First-principles data

When Cu3VSe2S2 (space group Cmm2, orthorhombic) is calculated with MACE-MPA-0+D3(BJ) (machine-learned potential), the energy of mixing from Cu3VSe4 and Cu3VS4 in the P-43m structure is -4.989 meV/atom.